* TiS (P-6m2): DFT (r2SCAN) elastic constant C13 87.34 GPa, elastic constant C33 348.8 GPa, elastic constant C44 144.3 GPa, Poisson's ratio (Hill average) 0.208, longitudinal speed of sound in a polycrystal 8.095 km/s, transverse speed of sound in a polycrystal 4.914 km/s